Computed values

## Ba3AlS5 (space group I4/mcm, No. 140)
r2SCAN with spin–orbit coupling results
magnetic anisotropy constant: -0.030 MJ/m³
magnetic anisotropy energy: -0.045 meV per magnetic atom